First-principles data

Be-doped 3C-SiC (F-43m) with 6.25% of the Si sites substituted (3.0×10²¹ cm⁻³) (non-SOC calculation, ordered array of charge-neutral dopants, undoped r2SCAN cell parameters, dopant point group -43m) was studied in r2SCAN meta-GGA (remark: not checked against measurements; another form is close in energy, and other methods may prefer it), where its shift due to doping of the lowest-energy minority-spin level arising from the splitting of the valence band maximum (VBM) equals -0.598 eV, its spectral weight of the lowest VBM-derived level (minority spin) equals 16 %, its shift due to doping of the second-lowest minority-spin level arising from the splitting of the valence band maximum (VBM) equals 0.362 eV and its minority-spin spectral weight of the second-lowest VBM sublevel equals 83 %.